Calculated properties

According to OFR2, SrCaMgP2 [Cmc21] has a reciprocal of the direction-averaged inverse hole effective mass of 0.482 m0.

According to DFT-PBEsol, Sc6PtSn2 [P31m] has a near-Fermi-level density of states (DOS, window half-width ≈ 0.4 eV) of 1.234 states/eV per atom.